Task: estimate the DD-PBE0 on HSE06 geometries result for the Li-Ca pair (Li_i–Ca_Ga) in monoclinic gallia (net charge +1, electron spin 1/2, host Ga site with 6 bonds to O averaging 2.00 Å, symmetry close to C1).
Answer: N↑ − N↓ summed over all Ca atoms 0.00 electrons, N↑ − N↓ summed over all Ga atoms -0.01 electrons, N↑ − N↓ summed over all Li atoms 0.00 electrons and N↑ − N↓ summed over all O atoms 1.02 electrons